zinc blende aluminum arsenide in F-43m, No. 216, As-on-Al antisite, charge +2, atom: As with 4 As at 2.48 Å, part of the defect by r2SCAN ΔSCF (remark: such values missed their lab check) → initial-state part of the As 3d shift (relative to the perfect crystal) 3.35 eV